Simulation summary

1. O substituting for N near the interface of Al₂O₃ on GaN(0001), GaN (0001̄) N-face against Al₂O₃, interface 2, 1.1 Å into GaN, site bonded to 1 Al + 3 Ga: r2SCAN (remark: one site in one model; shallow levels aren't counted) stable charge across the gap of GaN 1 e
2. Al(iPr-amd)(C₂H₅)₂* → Al(C₂H₅)₂* + iPr-amd* on NiAl(100) (Al-terminated), iPr-amd: N,N'-diisopropylacetamidinate: harmonic transition-state theory on RPBE//rev-vdW-DF2 (remark: a bond is so stretched that an adsorbate may be little more than its pieces; the reactant is unbound in this method, so this means little) log10 of the forward rate constant in s⁻¹ (200 °C) 10.3, log10 of the forward rate constant in s⁻¹ (300 °C) 10.8, log10 of the forward rate constant in s⁻¹ (400 °C) 11.2
3. lone molybdenum atom on a free-standing one-layer 1T-SnS₂ membrane with one missing S atom in the top face: RPBE on r²SCAN+rVV10 geometries (remark: not checked against measurements; a trap on the path costs more to leave; from below, a trap on the path costs more to leave) barrier to pass through the sheet from where it lands (from above) 1.14 eV, barrier to pass through the sheet from where it lands (from below) 1.52 eV
4. hydroxylated monoclinic HfO2(-111), with 2.3 terminal OH and 2.3 bridging OH per nm², C atom (bonded to 3 H and C; one of 2 alike) of intact adsorbed HNEt2, coverage 0.76 per nm²: r²SCAN ΔSCF on r²SCAN+rVV10 geometries (remark: its lab check passed, but had no case like this) core-level C 1s binding energy (from the vacuum level of the adsorbate-free surface, calibrated to one measured line) 289.68 eV
5. amorphous In-Ga-Zn-O (In:Ga:Zn = 5:1:6), Zn atom (bonded to 5 O; 3.88 Å from the defect) at an O vacancy with one H 2.6 Å away (charge -1; as H on metal; the missing O was bonded to 2 In and 2 Zn; the metals nearest to the vacant site are In at 1.6 Å, In at 1.9 Å, Zn at 2.6 Å, Zn at 2.7 Å and Zn at 2.9 Å): HSE06 on r²SCAN geometries (remark: such values missed their lab check; a learned potential made the glass; it may ionize in a larger cell; metals trap two of the electrons, and in HSE06 such forms are almost never as stable as charge +1) quadrupole coupling C_Q of ⁶⁷Zn -14.0 MHz
6. reaction Rh(EtCp)(chd)* + H* → Rh(chd)* + EtCpH* on Rh(100), EtCpH: 1-ethylcyclopentadiene, chd: 1,3-cyclohexadiene: harmonic transition-state theory on r²SCAN+rVV10//rev-vdW-DF2 (remark: the same calculation in rev-vdW-DF2 missed its lab check on barriers; the path may rise further; only an estimate, as no saddle converged) log10 of the forward rate constant in s⁻¹ (200 °C, per site at unit coverages) 11.4, log10 of the forward rate constant in s⁻¹ (300 °C, per site at unit coverages) 11.8, log10 of the forward rate constant in s⁻¹ (400 °C, per site at unit coverages) 12.0, log10 of the backward rate constant in s⁻¹ (300 °C, per site at unit coverages) -5.9
7. alpha-Al₂O₃ (R3̄c, no. 167), zinc on the aluminum site complexed with an interstitial hydrogen atom, charge -1, spin 1/2, about C3 symmetry, nucleus: Al with 6 O at 1.88 to 1.97 Å and 1 H at 1.95 Å, 1.95 Å from the atom with the most spin: PBEsol on HSE06 geometries (remark: this charge is never the stable one) quadrupole coupling eQVzz/h of ²⁷Al 0.74 MHz, net spin on the atom (in its Voronoi cell) 0.006 electrons
8. cassiterite (SnO₂), cobalt on the tin site, charge 0, spin 1/2, about D2h symmetry, nucleus: Co with 6 O at 1.91 to 1.93 Å, part of the defect and with the most spin: r²SCAN on HSE06 geometries (remark: transition-metal guests' couplings missed their lab check; the orbital term is left out, and may be large; in a test radical the isotropic part was over 25% off the all-electron value) isotropic ⁵⁹Co hyperfine coupling a -108 MHz, axial ⁵⁹Co hyperfine coupling b (A∥ = a + 2b) -102 MHz
9. ordered Mg₀.₂₅Zn₀.₇₅Se (P4̄3m, no. 215), antimony on the magnesium site, ordered alloy: DD-RSH-CAM transition level above valence band (+3/+2) 0.54 eV, transition level below conduction band (+3/+2) 2.83 eV, transition level above valence band (+2/+1) 0.97 eV, transition level below conduction band (+2/+1) 2.40 eV, transition level above valence band (+1/0) 2.40 eV, transition level below conduction band (+1/0) 0.97 eV
10. isolated Ti adatom at the B-type step (triangular microfacet) on Mg(0001): PBEsol (remark: the same calculation in r2SCAN+rVV10 missed its lab check on metal adatoms; the adatom is metastable, as it's lower once it enters or rearranges the surface) adsorption energy at the step's foot, from the free atom (negative if bound) -3.380 eV
11. the reactant complex of the gas-phase oxidative addition Rh(acac) + HBr → RhH(acac)Br, triplet; acac: acetylacetonate: ωB97M-V//ωB97X-D3(BJ) (remark: not checked against measurements; a ground state's spin is unsure) enthalpy at 298 K relative to the separated reactants -60.7 kJ/mol
12. diamond cubic Si (Fd-3m), Pt on Si's site next to interstitial O, net spin 0 μB at charge 0 and 1 μB at charge -1: HISS mass-weighted displacement ΔQ between the charge states (0/-1) 1.71 amu^½ Å, largest displacement of an atom between the charge states (0/-1) 0.10 Å